{"formula": "OH-terminated amorphous InGaZnO4 (6.9 OH/nm²)", "case": "reaction O-SiH3* + H2O → O-SiH2(OH)* + H2 (co-reactant's ligand exchange; following O-H* + SiH3(NiPr2) → O-SiH3* + HNiPr2; the grafted Si is bonded to one O of the surface), surface supercell of 1.16 nm²", "xc": "r2SCAN+rVV10", "remark": "one patch of a glass that a learned potential made", "d(Si–O) at the TS (bond formed) [Å]": 1.75, "d(H–O) at the TS (bond formed) [Å]": 1.07, "TS distance between the two H atoms that become bonded [Å]": 1.77, "TS bond length of the shorter of the two O–H bonds that are cleaved [Å]": 0.98, "TS bond length of the longer of the two O–H bonds that are cleaved [Å]": 1.40, "transition-state interatomic distance of the Si–H bond broken in the reaction [Å]": 1.61}